Simulation summary

Calculations on ordered Ti0.5Zr0.5Si (No. 12) with MS-B86bl yield a DOS near E_F (about ±0.2 eV) of 0.510 states/eV per atom and an average Fermi velocity of 4.526 10⁵ m/s.
With SCAN, we obtain for TaRhIr2 (No. 123) a DOS near E_F (about ±0.2 eV) of 0.352 states/eV per atom and an average Fermi velocity of 6.256 10⁵ m/s.